DFT results

GGA-PBEsol gives the (100) surface of Al2In3Sb5 (Imm2, orthorhombic) (slab thickness = 4.5 Å) a surface energy of 0.44 J/m².
BEEF-vdW gives a neutral Zr-on-Ta antisite in HfZrTa2Ge2 (I4mm) (30-atom cell) a density of states within about 0.4 eV of the Fermi level of 0.538 states/eV per atom.